Simulation summary

crystal	system	method	remark	result
phosphosilicate glass with one P to eight Si (modelled as Si32P4O74)	reaction P-O + HCl → P-Cl + H-O of one molecule with one P-O bond, at one 1.6 Å bond picked for a low transition state, with the attacked P bonded to 4 O, and the leaving O to 2 P at an angle of 133° to the bond	r2SCAN on r2SCAN+rVV10 geometries	the same calculation in r2SCAN+rVV10 missed its lab check on reaction energies; the glass is a bond-switching model	reaction energy (from the free gas and the empty glass, negative if favourable) 1.08 eV
methylated a-SiO2 (SiOCH model) with 2.8 Si-CH3 and 1.4 OH per nm²	reaction O-H* + MoOF4 → O-MoOF3* + HF, supercell area of 1.45 nm²	optB88-vdW//r2SCAN+rVV10	not checked against measurements; one patch of a glass that a learned potential made; the slab may have a lower form	reaction energy (from the separated reactants to the adsorbed products) -0.61 eV; reaction energy (from the separated reactants to the separated products) -0.10 eV; desorption energy of the gaseous product 0.50 eV
dissociation of adsorbed SiHOH into adsorbed OH and SiH on Si-terminated hexagonal MoSi2(10-11)	-	rev-vdW-DF2	not checked against measurements	reaction energy (each species adsorbed separately) -0.22 eV
clean Ge(111)-2×2 with adatoms	reaction BH3(g) → BH2* + H* (dissociative adsorption; BH2 goes to the Ge rest atom and H to the Ge adatom) at an adatom and the nearest rest atom (bare Ge and bare Ge), 1.66 nm² cell	RPBE//r2SCAN+rVV10	not checked against measurements; other bonds change too	reaction energy (from the separated reactants to the product) -0.08 eV
ligand dissociation step AlH(Me-amd)(ad) → AlH(ad) + Me-amd(ad) on rhodium (111)	Me-amd: N,N'-dimethylacetamidinate	rev-vdW-DF2	this method puts whole depositions too far uphill	reaction energy (each species adsorbed separately) 0.69 eV
surface reaction TaF5* + SiI3* ⟶ TaF4* + SiFI3* on the Si-terminated TaSi2(10-12) slab	-	rev-vdW-DF2	this method puts whole depositions too far uphill	reaction energy (each species adsorbed separately) 0.54 eV
SiH3SiH2SiH2* fragmentation step giving SiH3SiH2* + SiH2* on a CoSi(100) slab with an Co/Si mixed termination	-	r2SCAN+rVV10//rev-vdW-DF2	not checked against measurements; an adsorbate has partly split; the slab's lower magnetic state isn't used	reaction energy (each species adsorbed separately) -0.03 eV
clean W(110)	reaction MoCl5 → MoCl4* + Cl* at a full inhibitor layer of diethyl disulfide (bound by Et2S2 → 2 C2H5S*; 2.7 per nm²), less one molecule per cell,, supercell area of 1.48 nm²	r2SCAN+rVV10	not checked against measurements; the inhibitors move aside, over an unknown barrier	reaction energy (from the separated reactants to the adsorbed products) -6.28 eV
ring cleavage of surface-bound cyclo[CCHCHCHCH] to give the open-chain species CHCHCHCHC* on Ru(0001)	-	r2SCAN+rVV10//rev-vdW-DF2	not checked against measurements	reaction energy (each species adsorbed separately) -1.05 eV
elementary step Co(cyclo[CCHCHCHCH])* → Co* + cyclo[CCHCHCHCH]* over CoSi2(111) with Si termination	-	rev-vdW-DF2	this method puts whole depositions too far uphill	reaction energy (each species adsorbed separately) 0.50 eV
CH3N(C)CH2CH2NCH2(ads) → CH3N(C)CH2CH2NCH(ads) + H(ads) on NiAl(110) with mixed Al/Ni termination	-	r2SCAN+rVV10//rev-vdW-DF2	not checked against measurements	reaction energy (each species adsorbed separately) -0.16 eV
elementary step MoO2(C2H5)Cl* + * → MoO2Cl* + C2H5* on Mo(110)	-	rev-vdW-DF2	this method puts whole depositions too far uphill	reaction energy (each species adsorbed separately) -0.35 eV